DFT (LDA) predicts that titanium monosulfide in P6̄m2, hexagonal (at 4 GPa) has a density of states within about 0.2 eV of the Fermi energy of 0.181 states/eV per atom and an average Fermi velocity of 2.271 10⁵ m/s.
TM predicts that AlBSb₂ in R3m, rhombohedral (+0.75% biaxial strain in the (10-10) plane) has a density of states within about 0.2 eV of the Fermi energy of 0.033 states/eV per atom.